Simulation summary

* rhombohedral ZrCu in No. 166: DFT-PBEsol density of states within about 0.2 eV of the Fermi level 1.042 states/eV per atom, mean Fermi velocity 3.989 10⁵ m/s, energy relative to the Cm structure 325.6 meV/atom
* orthorhombic AlAg₂Ba in No. 63: DFT (r2SCAN) density of states within about 0.2 eV of the Fermi level 0.612 states/eV per atom
* trigonal InNbTiC in No. 164, constrained to the HfNbInC lattice: DFT (r2SCAN) density of states within about 0.2 eV of the Fermi level 0.349 states/eV per atom, shear modulus (Hill average) 85.12 GPa, Young's modulus (Hill average) 199.8 GPa, elastic constant C11 231.7 GPa, elastic constant C12 41.19 GPa, elastic constant C13 44.46 GPa
* trigonal Nb₃VC₂N₂ in No. 156: hybrid DFT (HSE06) density of states within about 0.2 eV of the Fermi level 0.438 states/eV per atom
* rhombohedral tantalum diselenide in No. 166, constrained to the TaS₂ lattice: DFT (LDA) density of states within about 0.2 eV of the Fermi level 0.494 states/eV per atom
* tetragonal NbTiSb in No. 107: hybrid DFT (HSE06) density of states within about 0.2 eV of the Fermi level 0.416 states/eV per atom, mean Fermi velocity 5.022 10⁵ m/s, shear modulus (Hill average) 89.85 GPa, Young's modulus (Hill average) 226.0 GPa, elastic constant C11 244.1 GPa, elastic constant C12 106.9 GPa
* monoclinic Pt₂MoS₆ in No. 12: r2SCAN+rVV10 density of states within about 0.2 eV of the Fermi level 0.144 states/eV per atom, spin polarisation near the Fermi level 88.37 %, largest spin moment on one atom 1.654 μB
* hexagonal AlMn₄C₂As in No. 187, ferromagnetic: DFT-PBEsol density of states within about 0.2 eV of the Fermi level 0.567 states/eV per atom, spin polarisation near the Fermi level -28.49 %, largest spin moment on one atom 1.655 μB